According to r²SCAN+rVV10, triclinic CsTe3Se (P-1) has a volume of 39.1 Å³ per atom.